{"compound": "beta′-AgZn", "space_group": "Pm-3m", "system": "(111) surface, ending in half a plane of Zn over Ag", "method": "r2SCAN meta-GGA", "outward relaxation of surface Zn atoms relative to the slab center [Å]": -0.34}